Simulation summary

## monoclinic hafnium dioxide [P2₁/c], defect pair of fluorine in an interstitial position and an yttrium-on-hafnium substitution, q = -2
r2SCAN meta-GGA results
average Bader charge of 2 O atoms 3.0 Å from the defect center (higher-valued of 2 types at that distance): -1.29 e
q_Bader(O) for one atom 3.1 Å from the defect center: -1.36 e
q_Bader(Hf) for one atom 3.2 Å from the defect center: 2.66 e
2-atom average of the O net atomic charge (Bader) at 3.3 Å from the defect center: -1.35 e
q_Bader(O) for one atom 3.5 Å from the defect center: -1.37 e
q_Bader(O) for one atom 3.6 Å from the defect center: -1.35 e